Calculated properties

RPBE run on single Ru adatom on a 1-ML pseudomorphic Mo overlayer on W(110) (remark: the same calculation in r2SCAN+rVV10 missed its lab check on metal adatoms; the added element's arrangement is assumed) finished: adatom adsorption energy, E_ads = E(slab+atom) − E(slab) − E(atom) = -5.755 eV
r2SCAN+rVV10 run on single Cu adatom on a 2-ML pseudomorphic Ru film on Cu(111) (remark: this method missed its lab check on metal adatoms; the adatom is partly embedded, or the surface buckles under it; probably depends on the cell's size; the slab's magnetism may be an artefact; the added element's arrangement is assumed) finished: adatom adsorption energy, E_ads = E(slab+atom) − E(slab) − E(atom) = -6.061 eV
DFT (PBEsol) run on isolated Rh adatom on Rh(111) with in-surface Ti at a concentration of 1/4 ML (remark: the same calculation in r2SCAN+rVV10 missed its lab check on metal adatoms; the added element's arrangement is assumed) finished: adatom adsorption energy, E_ads = E(slab+atom) − E(slab) − E(atom) = -5.609 eV
r2SCAN+rVV10 run on a single Mo adatom on one layer of pseudomorphic Au on Ru(0001) (remark: this method missed its lab check on metal adatoms; the added element's arrangement is assumed) finished: adatom adsorption energy, E_ads = E(slab+atom) − E(slab) − E(atom) = -2.236 eV
r2SCAN+rVV10 run on lone Co atom adsorbed on Mo(110) with both in-plane lattice constants expanded by 3% (remark: this method missed its lab check on metal adatoms; functionals disagree on its spin) finished: adatom adsorption energy, E_ads = E(slab+atom) − E(slab) − E(atom) = -4.267 eV
RPBE run on isolated Co adatom on Co(0001) with in-surface Ru at a concentration of 1/4 ML (remark: the same calculation in r2SCAN+rVV10 missed its lab check on metal adatoms; the added element's arrangement is assumed) finished: adatom adsorption energy, E_ads = E(slab+atom) − E(slab) − E(atom) = -3.486 eV